Computed values

ordered MoS0.5Se1.5 [#2] / HSE06@PBE / calculated widest gap near the Fermi level: 1.283 eV / calculated gap between filled and empty levels: 1.283 eV